orthorhombic tantalum niobium antimonide (TaNbSb2) (Imm2, orthorhombic) was studied in PET-OMAD-S (machine-learned potential), where its formation enthalpy equals -0.13 eV atom⁻¹.
hexagonal ReS2Te2V (P-6m2, hexagonal) was studied in LDA, where its formation enthalpy equals -0.46 eV atom⁻¹.